Within PBEsol, monoclinic HfSiC2 in Cm, no. 8 (remark: without LO-TO splitting) is found to have a maximum zone-center phonon frequency (no LO-TO splitting) of 772 cm-1.
Within PBEsol, NbV2C2 in R-3m (remark: without LO-TO splitting) is found to have a maximum zone-center phonon frequency (no LO-TO splitting) of 642 cm-1.